Simulation summary

[r²SCAN] In2AlGaN3As (No. 8): density = 5.955 g/cm³, avg. NN distance r_NN = 2.064 Å, lattice parameter a = 11.61 Å, b-axis lattice constant = 3.432 Å, lattice parameter c = 6.326 Å, conventional unit-cell parameter β = 101.2 °
[GGA-PBE] MgZnTe2 (P3m1): density = 4.476 g/cm³, avg. NN distance r_NN = 2.716 Å, lattice parameter a = 4.473 Å, lattice parameter c = 7.386 Å, Mg-site bond length averaged over the 4 nearest neighbours = 2.788 Å
[LDA] LaAgGa3 (No. 119): density = 7.873 g/cm³, avg. NN distance r_NN = 2.652 Å, lattice parameter a = 4.253 Å, lattice parameter c = 10.63 Å, Ag-site bond length averaged over the 4 nearest neighbours = 2.567 Å
[PBE+D3(BJ)] ordered HfSe1.25Te0.75 (No. 8), Cm ordering, 54% unlike pairs: density = 7.931 g/cm³, avg. NN distance r_NN = 2.715 Å, lattice parameter a = 26.16 Å, b-axis lattice constant = 3.759 Å, lattice parameter c = 6.529 Å, conventional unit-cell parameter β = 103.3 °